Formula	Symmetry	Functional	Result
uranium tetraaluminide	Imma	r2SCAN meta-GGA	resistivity–mean free path product along the worst axis 46.2 ×10⁻¹⁶ Ω m²
Cu4RuZr5	P4/mmm	r2SCAN meta-GGA	magnetic moment 0.3 Bohr magnetons per atom